Calculated properties

ordered Si0.5Sn0.375Ge0.125 in Pm-3m, cubic by PET-OMAD-S (machine-learned potential) => modulus of rigidity (Hill average) 29.20 GPa, VRH Young's modulus 77.24 GPa, highest zone-center phonon frequency of the computed cell 261.8 1/cm, Voigt-Reuss-Hill Poisson ratio ν_VRH 0.323, longitudinal wave velocity of the polycrystalline aggregate 4.532 km s⁻¹, polycrystalline shear wave velocity 2.319 km s⁻¹
ordered W0.5Mo0.5N in Pnnm, orthorhombic by PET-OMAD-S (machine-learned potential) => modulus of rigidity (Hill average) 208.1 GPa, VRH Young's modulus 523.5 GPa
aluminum nitride in P-6m2, hexagonal by rVV10 => modulus of rigidity (Hill average) 48.69 GPa, VRH Young's modulus 123.9 GPa, single-crystal elastic constant C11 408.6 GPa, single-crystal elastic constant C12 228.2 GPa, single-crystal elastic constant C13 20.18 GPa, single-crystal elastic constant C33 27.94 GPa; vs expt.: AlN (P63mc): shear modulus = 127 GPa (ceramic); AlN (phase not stated): Young's modulus = 320 GPa (298 K, sintered engineering ceramic, bending)
TiW3Ge8 in Pm by PET-MAD-S 1.6 (machine-learned potential) => modulus of rigidity (Hill average) 102.3 GPa, VRH Young's modulus 250.8 GPa, highest zone-center phonon frequency of the computed cell 328.8 1/cm, Voigt-Reuss-Hill Poisson ratio ν_VRH 0.226, longitudinal wave velocity of the polycrystalline aggregate 5.291 km s⁻¹, polycrystalline shear wave velocity 3.149 km s⁻¹
SnGe4Se2Te3 in Cm by PET-MAD-S 1.6 (machine-learned potential) => modulus of rigidity (Hill average) 20.07 GPa, VRH Young's modulus 48.71 GPa, Voigt-Reuss-Hill Poisson ratio ν_VRH 0.214, longitudinal wave velocity of the polycrystalline aggregate 3.093 km s⁻¹, polycrystalline shear wave velocity 1.866 km s⁻¹, θ_D^el 203.8 K
defect chalcopyrite cadmium gallium selenide by PET-OMAD-S (machine-learned potential) => modulus of rigidity (Hill average) 19.90 GPa, VRH Young's modulus 50.29 GPa, single-crystal elastic constant C11 52.00 GPa, single-crystal elastic constant C12 22.46 GPa, single-crystal elastic constant C13 29.43 GPa, single-crystal elastic constant C33 53.02 GPa
ordered NiGe0.5Si0.5 in P2_1/m, monoclinic by SevenNet-l3i5 (machine-learned potential) => modulus of rigidity (Hill average) 45.66 GPa, VRH Young's modulus 125.2 GPa
ordered PdSe0.25S1.75 in R3, rhombohedral by PET-OMAD-S (machine-learned potential) => modulus of rigidity (Hill average) 16.36 GPa, VRH Young's modulus 46.59 GPa, highest zone-center phonon frequency of the computed cell 423.0 1/cm, Voigt-Reuss-Hill Poisson ratio ν_VRH 0.424, longitudinal wave velocity of the polycrystalline aggregate 4.583 km s⁻¹, polycrystalline shear wave velocity 1.666 km s⁻¹